DFT results

When a (110)-oriented CoMn surface [Pm-3m] (t_film = 9.9 Å) is calculated with DFT-LDA, the N(E) within ~0.2 eV of EF is 1.304 states/eV per atom, the degree of spin polarisation around EF is 36.84 % and the maximum site-projected spin moment is 2.897 μ_B.
We ran GGA-PBEsol on a (100)-oriented TiHfGe2Si2 surface [C2] (t_film = 6.5 Å) and found that its N(E) within ~0.2 eV of EF is 0.575 states/eV per atom.
When a (110)-oriented CuY surface [Pm-3m] (t_film = 7.3 Å) is calculated with GGA-PBEsol, the N(E) within ~0.2 eV of EF is 0.889 states/eV per atom.
We ran r²SCAN on a (001) film of CuAuSn (about 13 Å thick ({001} on the underlying tetragonal axes), with Sb for the outermost Sn) (remark: doubtful) and found that its N(E) within ~0.2 eV of EF is 0.378 states/eV per atom.
We ran GGA-PBEsol on the (110) surface of Ti2MoAl [Fm-3m] (8.9 Å film) and found that its N(E) within ~0.2 eV of EF is 1.022 states/eV per atom.
We ran optB88-vdW on a (001)-oriented surface of gold (Au) (t_film = 4.1 Å) and found that its N(E) within ~0.2 eV of EF is 0.387 states/eV per atom.
We ran r²SCAN on a (100)-oriented AlMgB4 surface [Immm] (t_film = 6.1 Å) and found that its N(E) within ~0.2 eV of EF is 0.265 states/eV per atom.
When a (001)-oriented Nb2CrCN2 surface [Immm] (t_film = 9.2 Å) is calculated with GGA-PBEsol, the N(E) within ~0.2 eV of EF is 0.427 states/eV per atom, the degree of spin polarisation around EF is 11.96 % and the maximum site-projected spin moment is 1.891 μ_B.
When VW2Si6 [C2/m] is calculated with GGA-PBE, the N(E) within ~0.2 eV of EF is 0.317 states/eV per atom.
When a (100)-oriented SnNa3 surface [I4/mmm] (t_film = 9.6 Å) is calculated with GGA-PBEsol, the N(E) within ~0.2 eV of EF is 0.592 states/eV per atom.
We ran AM05 on the (11-20) surface of TiRh [R-3m] (8.8 Å film) and found that its N(E) within ~0.2 eV of EF is 1.086 states/eV per atom.
We ran r²SCAN on a (110)-oriented Al3Rh surface [P4/mmm] (t_film = 10.1 Å) and found that its N(E) within ~0.2 eV of EF is 0.539 states/eV per atom.